Simulation summary

(101)-oriented alpha-cristobalite SiO2 with 4.9 Q3 Si-OH surface sites per nm², band of the Si-O stretch of O bonded to Hf and Si (mixed with the Hf-O stretch of O bonded to Hf and Si; one mode per cell) at the reacting site after the step O-H* + Hf(MeCp)2Me(OMe) → O-Hf(MeCp)Me(OMe)* + MeCpH, cell area 1.6 nm²
functional: rev-vdW-DF2
remark: the product may have lower forms
d_avg of the bonds involved in the stretching mode: 1.611 Å